Formula, Space group, System, Theory, Remark, Result
Ag₂HgSiTe₄, I4̄, (1 0 2) slab, r²SCAN+rVV10, -, E_surf 0.40 J/m2
TaMo₄, I4/mmm, -, "Eliashberg theory (on r²SCAN's linear response, with PBEsol's spin-orbit correction)", -, "Sommerfeld constant from r2SCAN with any spin-orbit coupling correction included 5.34 mJ/(mol K²); anisotropic Migdal–Eliashberg critical temperature T_c (r²SCAN, SOC-corrected where applicable) 0.0 K; electron-phonon coupling constant λ 0.21; T_c (isotropic Migdal–Eliashberg) 0.0 K; r2SCAN λ⟨ω²⟩ with spin-orbit correction where applied 126 meV²; r2SCAN logarithmically averaged phonon energy ħω_log, with the spin-orbit coupling correction if any 22.2 meV"
Si₂TeSe, Pm, -, r²SCAN+rVV10, -, bulk modulus K 25 GPa
La₄Cu₃Sb₈, I4̄2m, (1 0 2) slab, r²SCAN, -, work function 4.06 eV
SmInS₃, Pnma, -, "r²SCAN, of the electrons alone, at long wavelengths", -, birefringence δ 0.048; refractive index n 2.908
Ba₄SnO₆, R3̄c, -, HSE06, -, "a-axis lattice thermal conductivity at 300 K (BTE, HSE06) 1.92 W m-1 K-1; BTE-calculated LTC along the b axis at 300 K using HSE06 1.92 W m-1 K-1; component of the lattice thermal conductivity tensor along c at 300 K (DFT-HSE06, BTE) 2.88 W m-1 K-1; phonon MFP at 50% of cumulative κ_L at 300 K from the HSE06 Boltzmann transport equation 13.9 nm; directionally averaged lattice thermal conductivity κ_L of the isotopically pure crystal at 300 K from the HSE06 phonon BTE 2.25 W m-1 K-1; four-phonon scattering fraction for heat-carrying phonons at 300 K (BTE, HSE06) 8.8 %"
AlSiTe₃, P3̄1m, -, r²SCAN+rVV10, -, bulk modulus K 30 GPa
BaPr₂NiO₅, Immm, -, "r²SCAN+U with the gap of HSE06, with independent particles", -, film extinction coefficient at 193 nm 0.43; film refractive index at 193 nm 2.52
VO, Pmmn, -, r²SCAN+U, -, "MFP above which phonons contribute half of κ_L at 300 K from the Boltzmann transport equation with r²SCAN+U 76.3 nm; four-phonon contribution to the total scattering rate of heat-carrying phonons at 300 K (BTE, r2SCAN+U) 6.0 %"
Pt₃Si₄, C2/m, -, "r²SCAN, for the best-conducting or the mean polarisation", above a zero of ε1 at 2.55 eV that is too damped to count, lowest plasmon energy (best-conducting or mean polarization) 20.16 eV
BiAuO₂, P2₁/m, -, HSE06, -, calculated minimum direct band gap 2.67 eV; calculated density 10.18 g/cm^3; E_compound − E_competing phases 26 meV/atom
Cu₂SiTe₃, Cc, -, strained cells' stresses (r²SCAN+rVV10), -, longitudinal modulus M passed to AMSET 100 GPa
Mg₂VF₆, P4₂/mnm, -, r²SCAN+U, -, ΔE_f -3.56 eV/atom
Ag₂CdO₄, I4₁/amd, -, "r²SCANh, of the electrons alone, at long wavelengths", -, birefringence δ 0.784; refractive index n 2.448
Ag4(SeO4)Te, P213, (211) surface, r²SCAN, -, E_surf 0.43 J/m2
Cu₂Nb₂O₇, P1̄, -, Boltzmann equation in r²SCAN+U, without scattering by spins, "κ_L,max/κ_L,min at 300 K from the r²SCAN+U phonon BTE 1.88; smallest principal value of the lattice thermal conductivity tensor at 300 K from the Boltzmann transport equation with r²SCAN+U 1.48 W m-1 K-1; average lattice thermal conductivity at 300 K from the Boltzmann transport equation with r2SCAN+U 1.92 W m-1 K-1; orientationally averaged lattice contribution to the thermal conductivity for a crystallite size of 50 nm at 300 K (DFT+U, r2SCAN functional) 1.6 W m-1 K-1"